At the WC level, MgCdZn2O4 [I-42m] shows a bulk modulus B0 of 131 GPa.
According to DFT-PBE, TaNbAsP [Pc] has a frequency of the lowest Γ-point optical mode (negative values denote imaginary frequencies) of 115.1 1/cm.